crystal	symmetry	theory	density [g/cm³]	decomposition energy (negative if stable) [meV/atom]	cohesion energy [eV atom⁻¹]	total DOS at the Fermi energy [per eV per atom]
monoclinic YCu2Br6	C2/m	r²SCAN+rVV10	4.74	44	3.52	0.44